[RPBE ΔSCF on r²SCAN+rVV10 geometries] p(2×1)-O/Mo(110) (0.5 ML, threefold hollow), Cl atom (bonded to 3 Mo of the surface) of the adsorbed product of the step HfCl4 → HfCl3* + Cl*, coverage 0.89 × 10¹⁴ cm⁻² (remark: not checked against measurements; the product may have lower forms): ΔEB(Cl 2p3/2) relative to Hf-bonded Cl in HfCl4 gas with the surface's pre-adsorption work function added = -2.12 eV
[scalar-relativistic r²SCAN] an isolated pair of neutral Ca and Bi atoms, lowest electronic state found, spin-unrestricted: 2M_S at R = 0.7 Å = 3, 2M_S at R = 0.8 Å = 3, 2M_S at R = 0.9 Å = 3, 2M_S at R = 1 Å = 1, 2M_S at R = 1.1 Å = 1, 2M_S at R = 1.2 Å = 1
[r²SCAN+rVV10] rutile TiO2/ZrO2 (001) superlattice, 7 and 1 cation planes in turn, stress-free, space group Pmna, the ideal rutile cell's axes a ≤ b (remark: this method missed its lab check; undoped rutile TiO2 comes out much too soft): soft TO mode frequency for E ∥ a = 51 cm^-1, frequency of the soft mode polarized along b = 51 cm^-1, frequency of the soft mode polarized along c = 74 cm^-1, ratio of the soft-mode dielectric strength to the ionic permittivity along a = 0.25, relative contribution of the soft mode to the lattice dielectric constant along b = 0.25, relative weight of the soft mode in the phonon part of the permittivity (E ∥ c) = 0.64
[r²SCAN (VASP)] cubic GaAs (gallium(III) arsenide) in F-43m, No. 216, interstitial H atom at an intrinsic stacking fault (ISF) on (111), charge state +1 (remark: not checked against measurements; uncertain by about 0.005 eV from the potential step across the fault): minimum segregation energy over sites in the planar fault, for the side of the polar fault on which the defect has the lower energy, negative if bound to the fault = -0.051 eV